Simulation summary

Compound & Symmetry & System & Theory & Remark & Result \\
\hline
the aqueous cleavage of the Hf-N bond of HfF3-NHHf(OH)3 (a cluster model of the oxidised surface of a nitride of Hf) by F⁻ & - & 3 further explicit waters, etchant at 1 mol/L, a path on which the metal first binds the new group & ωB97M-V/SMD//B3LYP-D4 & this method missed its lab check; includes the metal's uptake of water; the metal may hold too few waters; forms with a further bridge, which can be much lower, were left out & G(reactant complex) − G(separated reactants) at 25 °C -165.7 kJ mol⁻¹; G$_{rel}$ of the 1st TS (forming Hf–F bond, 25 °C, zero at separated reactants) -151.3 kJ mol⁻¹; ΔG(separated reactants → intermediate) at 25 °C, with the bond still intact and a new ligand other than water on the metal -240.2 kJ mol⁻¹; Gibbs energy at 25 °C of the second transition state, where the hafnium–nitrogen bond breaks, referenced to infinitely separated reactants -143.2 kJ mol⁻¹; free energy of the product complex with respect to the isolated reactants at 25 °C -259.8 kJ mol⁻¹ \\
hexagonal La2O3 & P-3m1 & Y on La's site next to interstitial H, charge -1, Cs symmetry, local vibrational mode: the 2nd highest of 4 & HSE06 at r²SCAN's lattice & - & harmonic mode frequency ω (70-site supercell, Brillouin zone sampled at one point) 982 cm^-1 \\
anatase TiO2 & I41/amd & F on O's site next to Mg on Ti's site, charge 0, spin 1/2, about C2v symmetry, nucleus: Mg with 5 O at 2.03 to 2.17 Å and 1 F at 2.08 Å, part of the defect, 2.17 Å from the atom with the most spin & PBEsol on HSE06 geometries & this charge is never the stable one & ²⁵Mg quadrupolar coupling constant C$_{Q}$ 5.47 MHz; net spin within the atom's Voronoi cell -0.001 electrons \\
Al-doped anatase TiO$_{2}$ with 2 Al substituting for Ti and 1 oxygen vacancy per 32 formula units & - & most stable ordering identified (C2/m), optimized at zero stress, undistorted anatase axes labeled so that a ≤ b, single-domain state at 0 K and fixed strain & r²SCAN+rVV10 with PBEsol's Born charges and ε∞ & this method missed its lab check & avg. static dielectric constant κ 41.1; a-axis static dielectric constant 45.2; zero-frequency dielectric constant for E ∥ b 52.6; static dielectric tensor component ε$_{cc}$ 25.4 \\